Calculated properties

CaRuSb2Te6 (space group P2/m)
functional: r²SCAN
calculated smallest direct band-gap energy Eg,dir: 0.58 eV

ReOCl4 (space group I4)
functional: HSE
calculated smallest direct band-gap energy Eg,dir: 2.01 eV

CrHfO5 (space group R-3m)
functional: r2SCAN+rVV10
calculated smallest direct band-gap energy Eg,dir: 1.25 eV

Gd3In5O12 (space group P-3m1)
functional: HSE
calculated smallest direct band-gap energy Eg,dir: 2.69 eV

n = 2 Ruddlesden–Popper Sr3Ti2O7
functional: r2SCANh
calculated smallest direct band-gap energy Eg,dir: 3.49 eV
ρ_calc: 5.08 g/cm³
energy above the convex hull of competing phases: -2 meV/atom

FePO4 (space group I-4)
functional: r2SCANh
calculated smallest direct band-gap energy Eg,dir: 4.07 eV
ρ_calc: 2.52 g/cm³
energy above the convex hull of competing phases: 23 meV/atom
measured: FePO4 (α, trigonal, P3121): density 3.05 g/cm³ (298 K, average of several determinations, X-ray crystal structure)

NaCaBiO4 (space group Pnma)
functional: HSE
calculated smallest direct band-gap energy Eg,dir: 2.84 eV
calculated SOC-corrected band gap: 2.88 eV
ρ_calc: 5.90 g/cm³
energy above the convex hull of competing phases: -32 meV/atom

V3O5 (space group Cc)
functional: r2SCAN+U
calculated smallest direct band-gap energy Eg,dir: 0.89 eV
measured: V3O5 (P2/c): optical gap 0.62 eV (298 K)

CoAlB3O7(OH) (space group Cmce)
functional: HSE
calculated smallest direct band-gap energy Eg,dir: 3.81 eV

Li2CuNbS4 (space group I-4)
functional: HSE
calculated smallest direct band-gap energy Eg,dir: 2.21 eV

CdFe4V2O12 (space group P63/mmc)
functional: r2SCAN+U
calculated smallest direct band-gap energy Eg,dir: 2.06 eV

BaHfSe3 (space group Pnma)
functional: r2SCANh
calculated smallest direct band-gap energy Eg,dir: 1.24 eV
calculated SOC-corrected band gap: 1.17 eV
ρ_calc: 6.66 g/cm³
energy above the convex hull of competing phases: -21 meV/atom